Computed values

vdW-DF-cx gives CsTl2NbSe4 in I-42m (remark: doubtful) a CBM effective mass of 1.07 m_e.
TPSS gives chalcopyrite BeGeN₂ a CBM effective mass of 0.29 m_e.